Computed values

1. the gas-phase oxidative addition Rh(hfac)(CO)2 + NH3 → RhH(hfac)(NH2)(CO)2, hfac: hexafluoroacetylacetonate: transition-state theory with Eckart tunneling on PW6B95-D3(BJ)//ωB97X-D3(BJ) (remark: the same calculation in ωB97M-V missed its lab check on rates; may be far slower at low pressure) log10(k∞/cm³ molecule⁻¹ s⁻¹) at 100 °C -37.6, log10(k∞/cm³ molecule⁻¹ s⁻¹) at 200 °C -32.5, log10(k∞/cm³ molecule⁻¹ s⁻¹) at 300 °C -29.1, log10(k∞/cm³ molecule⁻¹ s⁻¹) at 400 °C -26.6